Simulation summary

With r2SCAN+rVV10 on rescaled r2SCAN geometries, we obtain for S bound to the Cu vacancy in CuAl2 (I4/mcm) (S adjacent to 5 Al and 1 Cu, one Al_Cu antisite formed by Al vacating its own site, E_f(vacancy) included, S source: H2S (releasing H2), reference state for removed Cu: pure element) (remark: not checked against measurements) a solution energy (without zero-point energy) of 1.08 eV and a solution energy (with zero-point energy from r2SCAN) of 0.99 eV.

Calculations on the reaction [C4H9O3P]H* + MoO2Cl2 → [C4H9O3P]MoO2Cl* + HCl at a full inhibitor layer of butylphosphonic acid (bound by BuPO3H2 + OH* → PC4H10O3* + H2O; 3.4 per nm²), less one molecule per cell, on a-MoO3 with 4.1 OH/nm² (Mo native oxide model) (10 Pa gas pressure, 1.46 nm² cell) with transition-state theory on HSE06-D3(BJ)//r2SCAN+rVV10 (remark: not checked against measurements; a structure isn't fully relaxed; from a constrained structure, not a true saddle; one patch of a glass that a learned potential made; the reference layer relaxed to a lower form; with estimated vibrations) yield a log10 of the rate constant of the reaction from the adsorbed state in s⁻¹ (400 °C) of 7.6.

Calculations on Lu3Ir (Pnma) (r2SCAN-optimized geometry with lattice parameters c < a < b) with LAK yield a product ρλ of resistivity and mean free path (constant mean free path, along a) of 32.2 ×10⁻¹⁶ Ω m², a product ρλ of resistivity and mean free path (constant mean free path, along b) of 24.9 ×10⁻¹⁶ Ω m², a product ρλ of resistivity and mean free path (constant mean free path, along c) of 27.2 ×10⁻¹⁶ Ω m² and a product ρλ of resistivity and mean free path (constant mean free path, from the conductivity's mean over directions) of 27.8 ×10⁻¹⁶ Ω m².

Calculations on MoO2Cl2 adsorbed on a full inhibitor layer of aniline (bound by aniline → C6H6N* + ½ H2; 4.5 per nm²) on bare TiN(100) surface (A = 1.78 nm² per cell) with r2SCAN+rVV10 (remark: not checked against measurements; it binds more strongly between the inhibitors; its electronic state is in doubt) yield a molecular adsorption energy (negative if bound) of -0.41 eV.

With PBEsol ΔSCF on r2SCAN+rVV10 geometries, we obtain for a C atom (in C8H24N4Ta; bonded to 3 H and N; one of 8 alike) of reacted Ta(NMe2)5 (split into C8H24N4Ta (on Rh) and C2H6N (on Rh)) on bare Rh(111) (coverage 1.01 per nm²) (remark: not checked against measurements; other products may be lower; the hole is probably overscreened in this small cell; a charge-transfer final state, so the main line may lie higher) a core-level C 1s binding-energy shift (relative to C bonded to 3 H and N in gaseous Ta(NMe2)5, after adding the adsorbate-free surface's work function) of 0.42 eV.

Calculations on NbRh (Pmma) (structure optimized with r2SCAN, axes chosen so that a > c > b) with LAK + Boltzmann transport with a constant mean free path (remark: the same calculation in r2SCAN missed its lab check) yield an apparent carrier density from the size of the mean Hall coefficient at 295 K of 5.90 ×10²² cm⁻³ and a Hall mobility at 295 K per nm of mean free path of 1.28 cm²/(V s).

Calculations on a Ga atom (bonded to 5 O at 1.84 to 2.09 Å) in amorphous oxide with a metal composition of In:Ga:Zn = 1:3:2 (sample 7, generated by quenching, no defect introduced) with r2SCAN with semicore states (remark: such values missed their lab check; a learned potential made the glass; the sign means little, as η is near 1) yield a quadrupole coupling C_Q of ⁷¹Ga of 17.6 MHz.

Calculations on solid Ru(C14H20Si2) (C14H20Si2 has SMILES C[Si](C)(c1ccc[cH-]1)[Si](C)(C)[c-]1cccc1) (hypothetical molecular crystal, P21/c, primitive cell containing 4 f.u., structure prototype: the Os analog) with rev-vdW-DF2 yield a mean Ru-C bond length of 2.185 Å, a shortest intermolecular C-H contact of 2.58 Å, a shortest intermolecular H-H contact of 2.21 Å, a shortest intermolecular C-C contact of 3.63 Å and a shortest intermolecular Ru-C contact of 4.06 Å.

Calculations on gaseous Mo(NtBu)(NMe2)2 (name: (tert-butylimido)bis(dimethylamido)molybdenum) with binary-encounter-Bethe (BEB) theory on Hartree-Fock orbitals with an ωB97M-V threshold (remark: not checked against measurements; Hartree-Fock's electronic state may differ from DFT's; a ground state's spin is unsure) yield a total electron-impact ionization cross section at 8 eV of 0.933 Å², a total electron-impact ionization cross section at 10 eV of 1.77 Å², a total electron-impact ionization cross section at 12 eV of 3.23 Å², a total electron-impact ionization cross section at 15 eV of 6.01 Å², a total electron-impact ionization cross section at 20 eV of 12.9 Å² and a total electron-impact ionization cross section at 30 eV of 23.3 Å².

With transition-state theory on optB88-vdW//r2SCAN+rVV10, we obtain for the reaction Ru(dmbd)(CO)3 → Ru(dmbd)(CO)2* + CO* (Ru(dmbd)(CO)3 = tricarbonyl(2,3-dimethylbutadiene)ruthenium) on Pt(111) (clean surface) (10 Pa gas pressure, 1.07 nm² cell) (remark: r2SCAN+rVV10 missed its lab check on sticking probabilities; its electronic state is in doubt) a log10 of the reverse rate constant in s⁻¹ (250 °C) of 0.7 and a log10 of the reaction probability per collision (250 °C) of 0.0.

With scalar-relativistic r2SCAN, we obtain for an isolated pair of neutral He and Br atoms (lowest electronic state found, head-on collision, by centre-of-mass energy) (remark: not checked against measurements) a distance of closest approach (at 1 eV) of 1.816 Å, a distance of closest approach (at 3 eV) of 1.499 Å, a distance of closest approach (at 10 eV) of 1.150 Å, a distance of closest approach (at 30 eV) of 0.858 Å, a distance of closest approach (at 100 eV) of 0.608 Å and a distance of closest approach (at 300 eV) of 0.4057 Å.

Calculations on phenol adsorbed on bare anatase TiO2(101) (coverage 0.86 × 10¹⁴ cm⁻², molecular state) with rev-vdW-DF2//r2SCAN+rVV10 yield an adsorption energy (negative if bound) of -0.98 eV.

With r2SCAN+rVV10, we obtain for α-PbO2-type TiO2 with 1 Ca for Ti and 2 F for O in 8 formula units (lowest arrangement found, stress-free) (remark: this method missed its lab check; these methods wrongly put other TiO2 phases below rutile; the α-PbO2-type cell's phonons weren't tested) an energy relative to the rutile phase of -33.0 meV per formula unit.

Calculations on CF2 adsorbate on a clean Cu2O(111) substrate (coverage 0.81 × 10¹⁴ cm⁻², molecular state) with rev-vdW-DF2//r2SCAN+rVV10 (remark: not checked against measurements; at best metastable, as a reacted form is lower in r2SCAN+rVV10) yield an adsorption energy (negative if bound) of -1.84 eV.

Calculations on scission of AlH2Cl* into AlH2* and Cl* on γ-TiAl(110) terminated by Al with RPBE//rev-vdW-DF2 (remark: a bond is so stretched that an adsorbate may be little more than its pieces) yield an activation barrier from the adsorbed reactant of 0.52 eV.

Calculations on interstitial F in amorphous InGaZnO4 (at a site where it rests at charge -1 as a fluoride ion, with F bonded to Ga at 1.99 Å, Zn at 2.32 Å, Fermi level at the conduction band minimum, against ½F2) with HSE06 hybrid DFT (remark: a learned potential made the glass; not checked against measurements; one site in one model) yield a formation energy (charge -1) of -3.24 eV.

Calculations on the carbon-vacancy pair (C_Al–V_O) in alpha-Al2O3 (R-3c) (lowest-energy configuration for each charge state) with HSE06 hybrid DFT (remark: not checked against measurements) yield a lowest principal value of the elastic dipole (positive if it expands the crystal) (charge +1, Fermi level at the valence band top) of -6.2 eV, a middle principal value of the elastic dipole (positive if it expands the crystal) (charge +1, Fermi level at the valence band top) of -3.1 eV and a highest principal value of the elastic dipole (positive if it expands the crystal) (charge +1, Fermi level at the valence band top) of 14.5 eV.

Calculations on the splitting of adsorbed SiH into hydrogen and silicon adatoms on the PtSi(011) face terminated by its silicon layer (axes chosen so that b < a < c) with r2SCAN+rVV10//rev-vdW-DF2 (remark: the same calculation in rev-vdW-DF2 missed its lab check) yield an activation barrier from the adsorbed reactant of 0.49 eV.

Calculations on the reaction Ge2H6(g) → GeH3* + GeH3* (dissociative adsorption; GeH3 goes to the Si atom and GeH3 to the C atom) at the two atoms of one dimer (bare Si and bare C) on otherwise H-covered Si(001)-2×1 (2.36 nm² cell) with transition-state theory on ωB97M-V//r2SCAN+rVV10 with a CCSD(T) cluster correction (remark: r2SCAN+rVV10 missed its lab check on barriers) yield a log10 of the rate of crossing the barrier in s⁻¹ (from the gas at 1 Torr, per free site, 400 °C) of -0.9, a log10 of the rate of crossing the barrier in s⁻¹ (from the gas at 1 Torr, per free site, 600 °C) of -0.3, a log10 of the rate of crossing the barrier in s⁻¹ (from the gas at 1 Torr, per free site, 800 °C) of 0.2, a log10 of the rate of crossing the barrier in s⁻¹ (from the gas at 1 Torr, per free site, 1000 °C) of 0.5, a log10 of the rate constant of crossing the barrier in s⁻¹ (from the adsorbed state, 400 °C) of 7.6 and a log10 of the rate constant of crossing the barrier in s⁻¹ (from the adsorbed state, 600 °C) of 8.7.

With transition-state theory with Eckart tunneling on PBE0-D3(BJ)//ωB97X-D3(BJ), we obtain for the gas-phase abstraction Ru(PhEt)(chd) + CH3 → Ru(cyclo[CH2CHCHCHCHCH])(PhEt) + CH4 (PhEt: ethylbenzene, chd: 1,3-cyclohexadiene) (remark: not checked against measurements) a log10 of the rate constant in cm³ molecule⁻¹ s⁻¹ (100 °C, high-pressure limit) of -16.2, a log10 of the rate constant in cm³ molecule⁻¹ s⁻¹ (200 °C, high-pressure limit) of -15.7, a log10 of the rate constant in cm³ molecule⁻¹ s⁻¹ (300 °C, high-pressure limit) of -15.3 and a log10 of the rate constant in cm³ molecule⁻¹ s⁻¹ (400 °C, high-pressure limit) of -15.0.

Calculations on Pca2_1 ZrO2:Mo with 6.25% Mo and 3.12% charge-compensating vacancies, both on the cation sublattice (0 GPa, Zr29Mo2O64 quasirandom supercell, single configuration) with DFT (PBEsol) (remark: not checked against measurements) yield a Hill bulk modulus of 166 GPa and a Hill shear modulus of 90 GPa.

Calculations on the gas-phase dissociative ionization e⁻ + Nb(OEt)5 → Nb(OEt)4⁺ + OEt + 2 e⁻ with PBE0-D3(BJ)//ωB97X-D3(BJ) (remark: not checked against measurements; a structure keeps a stray imaginary mode) yield a thermochemical threshold energy at 0 K of 8.39 eV.

With ωB97M-V/SMD//B3LYP-D4 with 12 explicit outer waters plus a DLPNO-CCSD(T) correction found without them, we obtain for the reaction of [Pd(H2O)4]²⁺ with C2H8N2 in water to give [Pd(C2H8N2)(H2O)2]²⁺ and 2 H2O (ligand, in any protonation state: ethylenediamine) (remark: the same calculation in ωB97M-V/SMD missed its lab check; the method's mean absolute error on like measurements is 2.3 log units; a structure keeps a stray imaginary mode) a log10 of the binding constant at 25 °C of 27.2.

Calculations on the 180° (010) wall between ferroelectric domains of Pca21 orthorhombic ZrO2 (locally Pbca wall with reversed tetragonal pattern and polar layers in register, biaxial strain +2% across the polar axis) with HSE06 on r2SCAN+rVV10 geometries (remark: not checked against measurements) yield a wall energy of 58.5 mJ/m² and a barrier for the whole wall to move one step (with oxygen crossing the cation plane) of 257.8 mJ/m².